With DFT (r2SCAN), we obtain for an atomically thin sheet of WVZr2Se8 (in the Zr2VWS8 lattice) a work function of 5.22 eV.
Calculations on an atomically thin sheet of TaTiS2Te2 (ε_biax = +2% in plane) with DFT (PBE) yield a work function of 4.65 eV.
Calculations on an atomically thin sheet of CuCa2O2Br2 (ε_biax = +1.6% in plane) with DFT (LDA) yield a work function of 5.70 eV.
With DFT (PBEsol), we obtain for an atomically thin sheet of In2ZnS4 (remark: doubtful) a work function of 6.51 eV.
Calculations on an atomically thin sheet of C with DFT (PBEsol) (remark: doubtful) yield a work function of 4.31 eV.
Calculations on an atomically thin sheet of MoZrS4 with optB88-vdW yield a work function of 6.24 eV.
Calculations on an atomically thin sheet of MoTaSe4 (ε_biax = +2.4% in plane) with PBE+rVV10L yield a work function of 5.50 eV.
Calculations on a sheet of WTe2 with DFT (PBEsol) yield a work function of 4.43 eV.
With DFT (r2SCAN), we obtain for an atomically thin sheet of ReMoS2Se2 (ε_biax = +1.5% in plane) (remark: doubtful) a work function of 4.17 eV.
Calculations on an atomically thin sheet of GeSb2Se4 (ε_biax = +4.8% in plane) with rev-vdW-DF2 (remark: doubtful) yield a work function of 6.08 eV.
Calculations on an atomically thin sheet of HfSe2 (in the HfS2 lattice) with DFT (PBEsol) yield a work function of 5.12 eV.
Calculations on an atomically thin sheet of FeVBr6 (ε_biax = -1.6% in plane) with DFT (PBEsol) (remark: not the ground state) yield a work function of 5.68 eV.
With DFT (r2SCAN), we obtain for an atomically thin sheet of TaSe2 (ε_biax = -1.2% in plane) a work function of 5.51 eV.
With DFT (r2SCAN), we obtain for an atomically thin sheet of WNbSe4 a work function of 5.48 eV.
With RPBE, we obtain for an atomically thin sheet of CrTe2 a work function of 4.74 eV.
Calculations on an atomically thin sheet of Y2C2IBr (+2% uniaxial strain along the shortest lattice vector, other dimensions fixed) with DFT (PBE) (remark: doubtful) yield a work function of 4.50 eV.
With DFT (PBEsol), we obtain for an atomically thin sheet of Nb2Se2STe (uniaxial strain of +2% in the sheet plane, transverse to the shortest primitive vector, no Poisson relaxation) (remark: doubtful) a work function of 5.35 eV.
Calculations on an atomically thin sheet of NbNI with DFT (LDA) yield a work function of 3.92 eV.
Calculations on an atomically thin sheet of Nb2PdTe6 (ε_biax = +0.75% in plane) with DFT (PBEsol) yield a work function of 4.67 eV.
With DFT (r2SCAN), we obtain for an atomically thin sheet of NbSe2 (uniaxial strain of +1.5% in the sheet plane, transverse to the shortest primitive vector, no Poisson relaxation) a work function of 5.69 eV.
Calculations on a sheet of TaSnSe4 with DFT (PBE) yield a work function of 5.30 eV.
Calculations on an atomically thin sheet of SnNbS4 with DFT (PBE) yield a work function of 5.69 eV.
With DFT (PBEsol), we obtain for an atomically thin sheet of WVSe4 (ε_biax = +4% in plane) a work function of 5.50 eV.
Calculations on an atomically thin sheet of WTaSe4 with DFT (PBE) yield a work function of 5.30 eV.
Calculations on an atomically thin sheet of MoTaS4 with DFT (PBE) yield a work function of 5.97 eV.
With DFT (LDA), we obtain for a sheet of SnHfS2Se2 (remark: doubtful) a work function of 6.16 eV.
With DFT (LDA), we obtain for an atomically thin sheet of SnSTe (remark: doubtful) a work function of 5.98 eV.
With DFT (PBEsol), we obtain for a sheet of Ga2Se2Te (on the lattice of Sb2Se2Te) (remark: doubtful) a work function of 5.93 eV.
With DFT (PBEsol), we obtain for an atomically thin sheet of MoNbTe4 a work function of 5.03 eV.
Calculations on a sheet of ReTe2 with DFT (r2SCAN) yield a work function of 4.03 eV.
Calculations on an atomically thin sheet of CdSnSeTe (in the SnGeSeTe lattice) with DFT (r2SCAN) (remark: doubtful) yield a work function of 3.86 eV.
With DFT (PBEsol), we obtain for an atomically thin sheet of ordered TiS1.5Se0.5 (in the Mo2S3Se lattice) (remark: doubtful) a work function of 5.74 eV.